formula & symmetry & case & method & remark & result \\
\hline
hexagonal Pr$_{4}$Ni$_{25}$ & P6$_{3}$/mmc & - & r2SCAN & 4f moments left out; the magnetic order is undecided & net magnetic moment 0.4 μB/atom \\
Ac4TeSeS4 & P-3m1, trigonal & - & HSE06 & - & theoretical band gap 3.2 eV \\
rhombohedral Zr$_{4}$Au$_{2}$C$_{3}$ & R-3m & - & r2SCAN & - & density 9.43 g/cm³; cohesive energy 6.68 eV/atom; states at Fermi level 0.25 per eV per atom \\
monoclinic Li$_{23}$CuHf$_{12}$O$_{36}$ & C2 & - & r2SCAN & - & shear modulus 64 GPa; Young's modulus 163 GPa \\
orthorhombic TiNbB$_{2}$ & Cmcm & - & r2SCAN & - & density 5.91 g/cm³; energy above competing phases 129 meV/atom; cohesive energy 6.63 eV/atom; states at Fermi level 0.37 per eV per atom \\
CuScHf2N4 & Cmmm & (100) surface & r2SCAN & - & surface energy 1.1 J/m2 \\
monoclinic Ba$_{2}$Ge$_{3}$SiO$_{10}$ & P2$_{1}$ & - & HSE06 & - & net magnetic moment 0.0 μB/atom \\
ZrRuB & P-62m & (30-31) surface & r2SCAN & - & surface energy 2.9 J/m2 \\
Os2TiSi & Fm-3m & elements: metals & r2SCAN+rVV10 & - & energy of the cheapest swap of two unlike atoms 0.67 eV \\
orthorhombic TiFeGe$_{2}$ & Pbam & - & r2SCAN & - & formation energy -0.4 eV/atom \\
SrLa7Zr6N14 & R-3 & - & r2SCAN & - & volume 15 Å³/atom \\
orthorhombic ScZrBi$_{2}$ & Pmma & - & r2SCAN+rVV10 & - & net magnetic moment 0.0 μB/atom \\
Cd3ZnBe2S6 & I-42d & (107) surface & r2SCAN+rVV10 & may be polar & surface energy 0.8 J/m2 \\
Bi7Se11 & R-3m & element: Se & r2SCAN & - & mean screening shift of Se 3d5/2 -0.07 eV \\
monoclinic BiAlSiO$_{5}$ (010) & P2$_{1}$/c & - & r2SCAN & - & surface energy 0.7 J/m2 \\
tetragonal LaAgAl$_{3}$ & I4mm & - & r2SCAN & - & bulk modulus 82 GPa \\